Calculated properties

Q: What does DFT-HSE06 give for the Hf3Rh2CuGaAl2(010) surface [Amm2] (12.4 Å film)?
A: The DOS near EF (about ±0.2 eV) is 0.390 states/eV per atom.

Q: What does revTPSS give for the (11-20) surface of Ga4AlAs3Sb2 [R3m] (8.3 Å film)?
A: The ionization energy is 4.88 eV.

Task: estimate the HISS result for the (100) surface of KAuBr3 [C2/m] (5.4 Å film).
Answer: electron affinity 4.87 eV

Task: estimate the DFT-r2SCAN result for the Hf4CN(110) surface [I41md] (10.7 Å film).
Answer: calculated electronic band gap 0.00 eV